First-principles data

Hf3WAl8 (R3m, rhombohedral), Sn dopant on an Al site (site 2 of 4), 1 out of 32 by PET-MAD-S 1.6 (machine-learned potential) -> energy of substitution 1.6 eV
Ca3ZnTa4N4O8 (P-42m) by MACE-MPA-0+D3(BJ) (machine-learned potential) -> cell volume per atom 12 A^3/atom